DFT results

Calculations on N on O's site next to Zr on Hf's site in monoclinic HfO2 (P21/c) (charge 0, spin 1/2, on the O site with 3 Hf at a mean 2.08 Å, about C1 symmetry, nucleus: Hf with 6 O at 2.04 to 2.23 Å and 1 N at 2.10 Å, 2.1 Å from the atom with the most spin) with HSE06 (remark: this charge is never the stable one; the isotropic part lacks core polarization) yield a principal ¹⁷⁷Hf hyperfine value (smallest in size) of -22.3 MHz, a principal ¹⁷⁷Hf hyperfine value (middle in size) of -24.0 MHz and a principal ¹⁷⁷Hf hyperfine value (largest in size) of -25.7 MHz.